1. Al$_3$GaIn$_3$N$_7$ (R3m, no. 160), $\mathrm{C_{N}}$ (site 3 of 7), 1/21 substitution: PBEsol (remark: doubtful) calculated widest gap near the Fermi level 0.789 eV
2. Pd3Se (I-4): r²SCAN volume 15.9 Å³ per atom
3. Hg3Zn2Te5 (R3m), (11-20) surface, 4.5 Å film: r²SCAN ionization energy 5.39 eV
4. baddeleyite-type scandium oxide fluoride, (010) facet, 7.7 Å slab: PET-OMat-S (machine-learned potential) surface energy 1.82 J/m²